First-principles data

BeZnS₂ in Pmn2₁, #31 | evGW0@r2SCAN | calculated bandgap energy 4.36 eV